Calculated properties

Compound & System & Theory & Remark & Result \\
\hline
cleavage of the Si–Cl bond in the Si(SiH3)3–Cl cluster model of halogen-etched silicon by HF2⁻ in aqueous solution & 3 additional explicit water molecules, 1 M etchant, associative mechanism & DLPNO-CCSD(T)/CBS//B3LYP-D4 plus ωB97M-V/SMD solvation & this method missed its lab check; no saddle was found, so a constrained structure stands in for it & Gibbs energy of the second transition state relative to the separated reactants (Si-Cl breaks, 25 °C) -2.9 kJ/mol \\
aqueous MoO2(OH)-OMoO2OH + F⁻ reaction (Mo–O cleavage, MoO3 cluster model) & 6 extra explicit H2O, [etchant] = 1 M, incoming ligand coordinates to the metal first & ωB97M-V/C-PCM//B3LYP-D4 & this method missed its lab check; no saddle was found, so a constrained structure stands in for it; includes the metal's uptake of water; the metal may hold too few waters; forms with a further bridge, which can be much lower, were left out & Gibbs energy of the second transition state relative to the separated reactants (Mo-O breaks, 25 °C) -39.9 kJ/mol \\